Task: estimate the r2SCAN ΔSCF on HSE06 geometries result for a Zn atom (bonded to 4 O at 1.90 to 2.11 Å; 7.1 Å into the amorphous In3GaZn2O8 from the interface) in a stack of amorphous Al2O3 film on amorphous In3GaZn2O8 (remark: atoms' shifts narrowly missed their lab check; one small model of the interface).
Answer: Zn 2p BE shift (reference: mean peak position inside the amorphous In3GaZn2O8 film) 0.33 eV

Task: estimate the r2SCAN ΔSCF result for a metal with a share of the trapped electrons at interstitial H (charge -1; with two electrons trapped on metals) in amorphous InGaZnO4 (cooled at 270 K/ps) (remark: not checked against measurements; a learned potential made the glass; without the cell's charged background, about 0.2 eV higher per unit of positive charge; most sites may ionize in a larger cell; some sites include a lasting rearrangement of the glass; most sites are probably less stable than at charge +1).
Answer: Zn 2p XPS binding-energy shift from the element's average in the defect-free film (mean over 7 Zn-occupied sites) -0.21 eV, lowest Zn 2p binding energy shift among 7 Zn sites with respect to the Zn average in the defect-free film -0.59 eV and highest Zn 2p core-level shift among 7 Zn sites, relative to the mean Zn 2p binding energy of the defect-free film 0.40 eV